crystal	symmetry	case	measured	method	calculated direct band gap [eV]
calcite-type sodium nitrate	-	(0001) in-plane biaxial strain of -3%, no out-of-plane cell relaxation	-	HSE03	5.052
InF3	Pm-3m	-	InF3 (R-3c): band gap = 8.2 eV	GW (G0W0@PBEsol)	7.693